Simulation summary

| compound | space group | functional | electron DOS effective mass [m₀] | Nc at room temperature [per cm³] | energy of the next conduction band above the lowest one [eV] | hole eff. mass [m₀] | m*_DOS,h [m₀] | effective density of states in the valence band at room temperature [per cm³] |
|---|---|---|---|---|---|---|---|---|
| CsSrGaS3 | #63 | r²SCAN+rVV10 | 0.52 | 9.4e+18 | 0.35 | 1.4 | 3.1 | 1.4e+20 |